Q: What does strained cells' levels (r²SCAN, without spin-orbit coupling) give for chalcopyrite MgSnAs2?
A: The electron deformation potential is 4.3 eV.

Task: estimate the strained cells' levels (r²SCAN, without spin-orbit coupling) result for HgZn2Te3 in Cc, no. 9.
Answer: electron deformation potential 6.5 eV